We ran r²SCAN+SOC on Ba5SrLa2In8 in I4/mmm, no. 139 (biaxially strained by +2% in the (100) plane) and found that its electronic DOS in a window of about ±0.4 eV centered on the Fermi energy is 0.648 states/eV per atom. We ran LDA on Ba2Ir3O8 in C2/m, no. 12 and found that its electronic DOS in a window of about ±0.4 eV centered on the Fermi energy is 0.483 states/eV per atom. When Fe5Ni6Ge in C2/m, no. 12 is calculated with HSE12s, the electronic DOS in a window of about ±0.4 eV centered on the Fermi energy is 0.260 states/eV per atom, the spin polarization near the Fermi level is -17.10 % and the maximum local spin moment is 3.527 μB. We ran HSE06 on Ta2MoSi2C5 in P3m1, no. 156 and found that its electronic DOS in a window of about ±0.4 eV centered on the Fermi energy is 0.284 states/eV per atom. When Zr2Pt2Se5Te3 in P3m1, no. 156 (biaxially strained by +2.4% in the (0001) plane) is calculated with rev-vdW-DF2, the electronic DOS in a window of about ±0.4 eV centered on the Fermi energy is 0.377 states/eV per atom, the E(ε) − E(0) is 10.95 meV/atom and the direction-averaged in-plane stress σ_ip (positive for tension) is 2.904 GPa. We ran r2SCAN on FeCo2Ni9 in P4/mmm (at 8 GPa) and found that its electronic DOS in a window of about ±0.4 eV centered on the Fermi energy is 0.943 states/eV per atom, its spin polarization near the Fermi level is -71.26 %, its maximum local spin moment is 3.148 μB and its orbital moment of the most magnetic element is 0.051 μB. We ran r2SCAN on Y3Rh2ZnAu2 in Ama2 and found that its electronic DOS in a window of about ±0.4 eV centered on the Fermi energy is 0.558 states/eV per atom. We ran PBEsol on Sr6TaO8 in Fm-3m and found that its electronic DOS in a window of about ±0.4 eV centered on the Fermi energy is 0.310 states/eV per atom, its Hill-averaged shear modulus G_H is 56.95 GPa, its Hill-averaged Young's modulus is 140.0 GPa, its elastic modulus C11 is 166.2 GPa, its elastic modulus C12 is 46.02 GPa and its elastic modulus C44 is 54.95 GPa. We ran r²SCAN+rVV10 on Hf2Zr2NbS10 in P3m1, no. 156 (external pressure of 2 GPa) and found that its electronic DOS in a window of about ±0.4 eV centered on the Fermi energy is 0.200 states/eV per atom. We ran PBEsol on Pb4TiRuO8 in Cmmm and found that its electronic DOS in a window of about ±0.4 eV centered on the Fermi energy is 0.281 states/eV per atom, its spin polarization near the Fermi level is -74.70 % and its maximum local spin moment is 1.295 μB. When Nb6Co7 in R-3m (on the lattice of Nb6Pd7) is calculated with MS1, the electronic DOS in a window of about ±0.4 eV centered on the Fermi energy is 1.232 states/eV per atom, the spin polarization near the Fermi level is -6.22 % and the maximum local spin moment is 2.001 μB. When ZrTi3Co2Ni2Ge4 in Pm, no. 6 (external pressure of 3 GPa) is calculated with HSE06, the electronic DOS in a window of about ±0.4 eV centered on the Fermi energy is 0.440 states/eV per atom. We ran vdW-DF-cx on Mo2CoPtAl8 in R3, no. 146 (-4.5% (10-10) biaxial strain, out-of-plane dimension fixed) and found that its electronic DOS in a window of about ±0.4 eV centered on the Fermi energy is 0.350 states/eV per atom. When TiWAl10 in P312, no. 149 (biaxially strained by +1.5% in the (0001) plane) is calculated with PBEsol, the electronic DOS in a window of about ±0.4 eV centered on the Fermi energy is 0.507 states/eV per atom, the spin polarization near the Fermi level is -3.61 %, the E(ε) − E(0) is 5.002 meV/atom and the direction-averaged in-plane stress σ_ip (positive for tension) is 3.189 GPa. When LaMn2Si2N in Cmmm is calculated with r²SCAN-L, the electronic DOS in a window of about ±0.4 eV centered on the Fermi energy is 0.560 states/eV per atom and the maximum local spin moment is 2.305 μB. When Nb15Mn in Cmmm, no. 65 is calculated with r2SCAN, the electronic DOS in a window of about ±0.4 eV centered on the Fermi energy is 1.217 states/eV per atom.